Simulation summary

NbRuCo₂ [P4/mmm, No. 123] by PBEsol → DOS within ~0.2 eV of EF 1.028 states/eV per atom, ⟨vF⟩ 3.330 10⁵ m/s
NaScS2 [P-3m1] by r2SCAN → ΔHf -2.00 eV atom⁻¹